HSE gives a neutral Ni antisite on the Y site (Ni_{Y}) in half-Heusler YNiBi (space group F-43m) (supercell of 24 atoms) a total spin moment per cell of 3 μ_B and a maximum site-projected spin moment of 1.076 μ_B.
r²SCAN gives N incorporated on the O sublattice (N_{O}) (site 3 of 3) in Mg2Zn3O5 (space group Imm2) (10% N-doped) a total spin moment per cell of 0.999 μ_B and a maximum site-projected spin moment of 0.542 μ_B.
PBE+D3(BJ) predicts that a neutral Mo vacancy (next to 3 S and 3 Te) in WMoS2Te2 (space group P3m1) (36-atom cell) (remark: doubtful) has a total spin moment per cell of 0.228 μ_B and a maximum site-projected spin moment of 0.054 μ_B.
DFT-LDA gives Sb incorporated on the Ge sublattice (Sb_{Ge}) (site 1 of 2) in Ge3Si3N8 (space group C2) (1 out of 6) (remark: doubtful) a total spin moment per cell of 0.108 μ_B and a maximum site-projected spin moment of 0.026 μ_B.